First-principles data

tetragonal As1 Ba1 Cd2 P1 (P4mm) was studied in PET-OMat-S+D3(BJ) (machine-learned potential), where its C11 equals 79.89 GPa, its C12 equals 16.04 GPa, its C13 equals 28.51 GPa, its C33 equals 63.15 GPa and its C44 equals -10.36 GPa.
Within PET-OMAD-S+D3(BJ) (machine-learned potential), rhombohedral ordered In0.5Ga0.5S (R3m) (lattice fixed to that of InGaSe2) is found to have a C11 of 64.79 GPa, a C12 of 13.36 GPa, a C13 of -1.29 GPa, a C33 of -3.73 GPa and a C44 of 7.81 GPa.
Within MACE-MPA-0 (machine-learned potential), HfGeO4 (P-4m2) is found to have a C11 of 271.9 GPa, a C12 of 268.9 GPa, a C13 of 64.12 GPa, a C33 of 163.2 GPa and a C44 of -306.4 GPa.
Within MACE-MPA-0 (machine-learned potential), cubic Ag1 Ga1 H6 K2 (Fm-3m) is found to have a C11 of 37.05 GPa, a C12 of 43.98 GPa and a C44 of 25.94 GPa.
face-centered cubic Nb was studied in GFN1-xTB (tight binding) (remark: doubtful: the cell is unstable against strain in DFT), where its C11 equals 35.38 GPa, its C12 equals 109.1 GPa and its C44 equals -25.46 GPa.
Within MACE-MPA-0 (machine-learned potential), SrPb2Si2 (P-3m1) is found to have a C11 of 57.15 GPa, a C12 of 56.38 GPa, a C13 of 30.47 GPa, a C33 of 49.74 GPa and a C44 of 24.39 GPa.
RuCoAgAl (F-43m) was studied in SevenNet-0 (machine-learned potential), where its C11 equals 103.5 GPa, its C12 equals 131.6 GPa and its C44 equals 4.72 GPa.
Within r2SCAN meta-GGA, trigonal B1 N3 Sc2 (P-3m1) (remark: doubtful: the cell is unstable against strain in DFT) is found to have a C11 of 106.2 GPa, a C12 of 468.3 GPa, a C13 of 115.9 GPa, a C33 of 492.7 GPa and a C44 of -50.80 GPa.
rhombohedral Mg1 Pb1 S2 (R3m) was studied in PET-MAD-S 1.6 (machine-learned potential) (remark: doubtful: the cell is unstable against strain in DFT), where its C11 equals 57.12 GPa, its C12 equals 35.44 GPa, its C13 equals 28.25 GPa, its C33 equals 66.52 GPa and its C44 equals -27.20 GPa.
Within DFT-LDA, SnPBr (P3m1) (remark: doubtful: the cell is unstable against strain in DFT) is found to have a C11 of 83.75 GPa, a C12 of 46.06 GPa, a C13 of 20.52 GPa, a C33 of 34.55 GPa and a C44 of -6.14 GPa.
Within GGA-PBEsol, cubic Co2 Ru1 Si1 (Fm-3m) (remark: doubtful: the cell is unstable against strain in DFT) is found to have a C11 of 171.2 GPa, a C12 of 273.9 GPa and a C44 of 58.53 GPa.
Within MACE-MPA-0 (machine-learned potential), LaY2ScO6 (P3m1) is found to have a C11 of 160.9 GPa, a C12 of 183.1 GPa, a C13 of 97.63 GPa, a C33 of 163.7 GPa and a C44 of 60.21 GPa.